DFT results

Compound & Space group & System & experiment & Functional & Remark & Result \\
\hline
Zr$_2$NbGe$_2$ & P4/mbm & (211) surface & - & r2SCAN meta-GGA & - & surface energy 1.92 J/m² \\
BiCu3S3 & P212121 & - & density 6.19 g/cm³ (wittichenite) & r2SCAN meta-GGA & - & density 6.14 g/cm³; energy above competing phases 11 meV/atom; cohesive energy 3.54 eV/atom \\
KTiO(OH)$_3$ & P2$_1$3 & (210) surface & - & r2SCAN meta-GGA & - & surface energy 0.28 J/m² \\
MnIn$_{23}$As$_8$Se$_{23}$Br & Cm & (111) surface & - & r2SCAN+rVV10 & - & surface energy 0.59 J/m² \\
Pd$_7$Se$_4$ & P$\bar{4}$3m & - & - & HSE06 hybrid DFT & - & largest atomic moment 0.18 μB; magnetisation 0.05 T \\
Zr$_6$CoAl$_2$ & P$\bar{6}$2m & - & density 6.08 g/cm³ (β1-K2UF6 type, X-ray density, X-ray powder diffraction) & r2SCAN meta-GGA & - & density 6.04 g/cm³; energy above competing phases 9 meV/atom; cohesive energy 5.45 eV/atom; states at Fermi level 1.00 per eV per atom \\
Na2Si2Se5 & Cmcm & - & Na2Si2Se5 (phase not stated): density 3.47 g/cm³ (orthorhombic, experimental density) & r2SCAN+rVV10 & - & density 3.49 g/cm³; energy above competing phases -9 meV/atom; cohesive energy 3.67 eV/atom \\
Na$_2$Ba$_2$YB$_3$N$_6$ & Fmmm & (110) surface & - & r2SCAN meta-GGA & - & surface energy 0.88 J/m² \\
YTaNb$_{26}$V$_{26}$C$_{54}$ & P$\bar{3}$m1 & - & - & DFT (PBEsol) & - & formation energy -0.51 eV per atom \\
Ba$_3$La$_2$Sb$_3$ & P6$_3$/mcm & - & - & r2SCAN meta-GGA & - & volume 38.4 Å³ per atom \\
Mg$_5$RhPd$_5$Pb & Pmmm & (001) surface & - & r2SCAN meta-GGA & - & adsorption energy of whole H2S in r2SCAN -0.21 eV \\
CdSn$_{23}$O$_{36}$ & P1 & - & - & HSE06 hybrid DFT & - & calculated band gap with spin-orbit coupling 2.84 eV \\
Cs(H$_2$S)(SeH) & Pnma & - & - & r2SCAN meta-GGA & - & depth of the self-trapped hole's level 2.18 eV; hole self-trapping energy 0.72 eV \\
Lu$_2$P$_3$N$_7$ & P$\bar{4}$2$_1$m & (211) surface & - & r2SCAN meta-GGA & may be polar & surface energy 2.14 J/m² \\
L12 Cu3Au & Pm-3m & (111) surface & - & r2SCAN meta-GGA & - & work function 4.89 eV \\
AgHF$_2$ & P4/mbm & (001) surface & - & r2SCAN meta-GGA & - & ionization energy 6.95 eV \\